Computed values

Task: estimate the r2SCAN+rVV10 result for a 3-atom Co cluster on bare monoclinic WO3(001) (unreacted with the surface) (remark: this method missed its lab check; may include a change of the surface itself; an atom lies within the surface).
Answer: E(heaped or upright) − E(flat-lying) 0.62 eV

Task: estimate the PBEsol result for Zn3 cluster adsorbed on monolayer MoSe2 (unreacted with the surface) (remark: the same calculation in r2SCAN+rVV10 missed its lab check; the heaped form may be barely stable, or a saddle).
Answer: E(heaped or upright) − E(flat-lying) 0.70 eV

Q: What does r2SCAN+rVV10 give for a 6-atom Sn cluster on Ag(111) (unreacted with the surface) (remark: this method missed its lab check)?
A: The E(heaped or upright) − E(flat-lying) is 0.32 eV.

Q: What does r2SCAN+rVV10 give for Sb2/Rh(111) (unreacted with the surface) (remark: this method missed its lab check; the slab's magnetism may be an artefact)?
A: The E(heaped or upright) − E(flat-lying) is 3.76 eV.

Task: estimate the rev-vdW-DF2 result for a cluster of 4 manganese atoms on an octahedrally coordinated (1T) PtSe2 monolayer (unreacted with the surface) (remark: the same calculation in r2SCAN+rVV10 missed its lab check; rests on an intact structure that is metastable against reacting with the surface; its magnetic state differs between methods; the flat form isn't level).
Answer: E(heaped or upright) − E(flat-lying) -0.28 eV

Q: What does r2SCAN+rVV10 give for a 3-atom Mn cluster on TiN(111), with a full layer of F in the places of the next N (unreacted with the surface) (remark: this method missed its lab check; rests on an intact structure that is metastable against reacting with the surface; its magnetic state differs between methods; an idealized termination)?
A: The E(heaped or upright) − E(flat-lying) is -0.17 eV.

Q: What does r2SCAN+rVV10 give for a 4-atom Zn cluster on Ru(0001), with a full layer of H in fcc hollows (unreacted with the surface) (remark: this method missed its lab check; a larger cell may hold a lower, longer shape)?
A: The E(heaped or upright) − E(flat-lying) is 0.38 eV.

Task: estimate the rev-vdW-DF2 result for a 5-atom Mg cluster on monolayer MoTe2 (unreacted with the surface) (remark: the same calculation in r2SCAN+rVV10 missed its lab check).
Answer: E(heaped or upright) − E(flat-lying) 0.37 eV